1. K3O12Ta4 [No. 229], neutral oxygen vacancy (VO): r2SCAN meta-GGA change in net spin moment caused by a single vacancy -2.66 μB
2. Zr3GaC2 [P63/mmc], neutral Ga vacancy: GGA-PBEsol change in net spin moment caused by a single vacancy 0.00 μB
3. AgGaSe3Zn [No. 20], neutral silver vacancy (VAg): r²SCAN+rVV10 change in net spin moment caused by a single vacancy 0.00 μB
4. BeCd3Se4 [No. 121], neutral cadmium vacancy (VCd): r²SCAN+rVV10 change in net spin moment caused by a single vacancy 0.00 μB
5. AsBaKO4 [No. 62], neutral oxygen vacancy (VO): r2SCAN meta-GGA change in net spin moment caused by a single vacancy 0.00 μB
6. O8SnZr3 [No. 3], neutral zirconium vacancy (VZr): r2SCAN meta-GGA change in net spin moment caused by a single vacancy 2 μB
7. In2SnTe [No. 160], neutral tellurium vacancy (VTe): r²SCAN+rVV10 change in net spin moment caused by a single vacancy 0.00 μB
8. LaMgO6RuSr [No. 7], neutral oxygen vacancy (VO): r2SCAN meta-GGA change in net spin moment caused by a single vacancy 1.92 μB
9. NbO4Ru [No. 12], neutral oxygen vacancy (VO): r2SCAN meta-GGA change in net spin moment caused by a single vacancy 0.96 μB
10. BaTe4Tm2 [No. 62], neutral tellurium vacancy (VTe): r²SCAN+rVV10 (remark: unsure; 4f moments left out) change in net spin moment caused by a single vacancy 0.00 μB
11. chalcopyrite CuGaSe2 [I-42d], neutral Cu vacancy: r²SCAN+rVV10 change in net spin moment caused by a single vacancy 0.00 μB
12. Mg5Se4Te [No. 119], neutral selenium vacancy (VSe): r²SCAN+rVV10 change in net spin moment caused by a single vacancy 0.00 μB
13. Hf6In2N [No. 225], neutral nitrogen vacancy (VN): r2SCAN meta-GGA change in net spin moment caused by a single vacancy 0.00 μB
14. C3Hf2Nb [No. 164], neutral carbon vacancy (VC): r2SCAN meta-GGA change in net spin moment caused by a single vacancy 0.00 μB
15. Cu3O5Sr2 [No. 65], neutral oxygen vacancy (VO): r2SCAN meta-GGA change in net spin moment caused by a single vacancy 0.03 μB
16. FeMnSi2 [No. 4], neutral manganese vacancy (VMn): r2SCAN meta-GGA change in net spin moment caused by a single vacancy -2.88 μB
17. Bi3VO7 [P-1], neutral O vacancy: r2SCAN meta-GGA change in net spin moment caused by a single vacancy 0.00 μB
18. AlPdTh [No. 189], neutral thorium vacancy (VTh): r2SCAN meta-GGA change in net spin moment caused by a single vacancy 0.00 μB
19. Cd2Hg2MgSe5 [No. 5], neutral selenium vacancy (VSe): r²SCAN+rVV10 change in net spin moment caused by a single vacancy 0.00 μB
20. Ag3Ga2InSe6 [No. 82], neutral silver vacancy (VAg): r²SCAN+rVV10 change in net spin moment caused by a single vacancy 0.00 μB
21. HoPtSn [No. 189], neutral holmium vacancy (VHo): r2SCAN meta-GGA (remark: 4f moments left out) change in net spin moment caused by a single vacancy 0.00 μB
22. Nb4O13Tl4 [No. 216], neutral oxygen vacancy (VO): r²SCAN+rVV10 change in net spin moment caused by a single vacancy -3.24 μB
23. O4SnZr [No. 65], neutral oxygen vacancy (VO): r2SCAN meta-GGA change in net spin moment caused by a single vacancy 0.00 μB
24. Ge2IrLa3 [No. 62], neutral lanthanum vacancy (VLa): r2SCAN meta-GGA change in net spin moment caused by a single vacancy 0.00 μB
25. pyrochlore Gd2O7Ru2, neutral oxygen vacancy (VO): r²SCAN+U change in net spin moment caused by a single vacancy 0.00 μB
26. CuGaOS [No. 14], neutral copper vacancy (VCu): r2SCAN meta-GGA change in net spin moment caused by a single vacancy 0.00 μB
27. CrO6Sc3 [No. 148], neutral oxygen vacancy (VO): r²SCAN+U change in net spin moment caused by a single vacancy 0.00 μB
28. O4Ti2V [No. 43], neutral vanadium vacancy (Vac_V): r²SCAN+U change in net spin moment caused by a single vacancy -1 μB
29. BiNi2O6Sc [No. 146], neutral oxygen vacancy (VO): r2SCAN meta-GGA change in net spin moment caused by a single vacancy 0.00 μB
30. Hf7ZrO16 [P-1], neutral O vacancy: r2SCAN meta-GGA change in net spin moment caused by a single vacancy 0.00 μB
31. Ge3Sc4 [No. 220], neutral scandium vacancy (VSc): r2SCAN meta-GGA change in net spin moment caused by a single vacancy 0.00 μB
32. AgTh2Zn3 [No. 25], neutral zinc vacancy (VZn): r²SCAN+rVV10 change in net spin moment caused by a single vacancy 0.00 μB